Relaxed structures from a DFT study of F on O's site next to Nb on Hf's site in HfO2 (P21/c); on the O site with 3 Hf at a mean 2.08 Å

They can include metastable forms, forms that only their symmetry keeps from distorting, and reference structures, such as a clean host or a free molecule. Many lattices were held, and may come from another functional. Learned potentials proposed many of the starting structures, and made any amorphous part.

A supercell with the defect (1 F, 47 Hf, 1 Nb and 95 O atoms, charge +1, net moment 1 μB), relaxed in HSE06:
144
Lattice="-4.2489 10.3633 -5.2169 4.2489 10.3633 5.2169 11.0918 -5.1816 -5.2374" pbc="T T T"
Nb 7.659 5.289 -8.863
O 6.143 6.492 -7.942
O 6.659 3.854 -7.743
O 6.657 9.016 -7.736
O 8.488 6.088 -7.124
O 8.487 11.23 -7.056
O 8.476 0.864 -7.035
O 3.357 6.052 -7.03
Hf 5.088 10.142 -6.76
Hf 5.06 4.971 -6.741
Hf 7.306 2.367 -6.304
Hf 2.19 7.567 -6.312
Hf 7.302 7.556 -6.318
O 9.055 -1.741 -6.04
O 3.902 3.459 -6.019
O 9.014 3.483 -6.048
O 3.909 8.646 -6.031
O 9.018 8.647 -6.031
O -1.21 8.654 -6.018
O 10.854 1.246 -5.352
O 10.851 6.434 -5.357
O 10.966 -3.949 -5.294
O 5.739 1.253 -5.338
O 5.737 6.438 -5.338
O 0.613 6.46 -5.332
O 0.621 11.643 -5.335
O 5.733 11.616 -5.347
O 10.85 11.612 -5.348
O 6.216 3.922 -5.122
O 1.1 9.122 -5.113
O 6.22 9.1 -5.121
O 8.065 6.871 -4.46
O 8.056 1.716 -4.44
O 2.934 6.904 -4.428
F -2.098 12.066 -4.404
O 2.928 12.091 -4.425
O 8.041 12.064 -4.447
Hf 9.768 2.81 -4.153
Hf 9.763 7.986 -4.152
Hf 9.736 13.147 -4.158
Hf 9.778 -2.387 -4.144
Hf 4.646 2.802 -4.14
Hf -0.473 7.998 -4.147
Hf 4.65 7.988 -4.144
Hf -0.341 13.234 -4.123
Hf 4.654 13.173 -4.144
Hf 6.88 0.211 -3.708
Hf 11.998 0.21 -3.716
Hf 1.76 5.412 -3.706
Hf 6.874 5.393 -3.703
Hf 11.993 5.393 -3.708
Hf 1.767 10.583 -3.7
Hf 6.866 10.572 -3.703
Hf 11.982 10.578 -3.71
Hf 6.875 15.758 -3.707
O 8.601 -0.88 -3.431
O 3.466 4.304 -3.406
O 8.587 4.301 -3.42
O 3.47 9.49 -3.416
O 8.584 9.479 -3.418
O -1.675 9.559 -3.442
O 3.485 14.686 -3.416
O 8.588 14.66 -3.414
O 5.313 1.332 -2.731
O 10.428 1.33 -2.746
O 0.191 6.523 -2.728
O 5.304 6.513 -2.73
O 10.433 6.515 -2.738
O 0.195 11.725 -2.732
O 5.301 11.695 -2.731
O 10.418 11.705 -2.732
O 5.31 16.884 -2.731
O 5.787 -1.327 -2.508
O 0.675 3.848 -2.508
O 5.78 3.847 -2.503
O 10.9 3.846 -2.517
O 0.63 9.042 -2.509
O 5.781 9.027 -2.506
O 10.904 9.032 -2.514
O 0.697 14.228 -2.505
O 5.788 14.209 -2.506
O 2.497 0.892 -1.787
O 7.626 0.871 -1.827
O 2.497 6.054 -1.816
O 7.623 6.065 -1.827
O 12.746 6.054 -1.822
O 2.493 11.229 -1.81
O 7.617 11.24 -1.825
O 2.508 16.431 -1.805
Hf 4.216 -0.204 -1.531
Hf -0.903 4.973 -1.528
Hf 4.211 4.973 -1.538
Hf 9.335 4.969 -1.54
Hf 4.215 10.148 -1.529
Hf 9.33 10.147 -1.54
Hf -0.898 10.165 -1.529
Hf -0.898 15.327 -1.522
Hf 4.227 15.336 -1.533
Hf 1.309 2.415 -1.147
Hf 6.46 2.371 -1.108
Hf 11.547 2.369 -1.11
Hf 1.322 7.56 -1.088
Hf 6.444 7.562 -1.095
Hf 11.563 7.555 -1.1
Hf 1.334 12.739 -1.08
Hf 6.439 12.735 -1.092
Hf 1.326 17.924 -1.081
O 3.042 3.452 -0.769
O 8.161 3.467 -0.812
O 13.267 3.455 -0.825
O 3.036 8.646 -0.805
O 8.158 8.655 -0.804
O 3.045 13.829 -0.811
O 4.88 6.444 -0.12
O 9.996 6.441 -0.125
O 4.868 11.623 -0.115
O 0.272 3.899 0.111
O 5.377 3.947 0.111
O 10.471 3.923 0.097
O 0.24 9.105 0.109
O 5.35 9.112 0.111
O 10.48 9.104 0.097
O 0.24 14.285 0.109
O 5.35 14.302 0.102
O 0.206 19.464 0.124
O 2.075 6.889 0.79
O 7.193 6.918 0.792
O 12.319 6.884 0.779
O 2.068 12.085 0.798
O 7.176 12.082 0.8
O 2.054 17.29 0.817
Hf 3.785 7.988 1.078
Hf 8.909 7.999 1.074
Hf 3.78 13.176 1.065
Hf 6.036 5.433 1.526
Hf 6.008 10.577 1.525
O 2.614 4.264 1.812
O 2.619 9.491 1.815
O 7.724 9.501 1.809
O 2.617 14.687 1.799
O 4.444 6.521 2.494
O 4.436 11.713 2.504
O 4.923 9.037 2.731
Hf 3.358 10.141 3.7
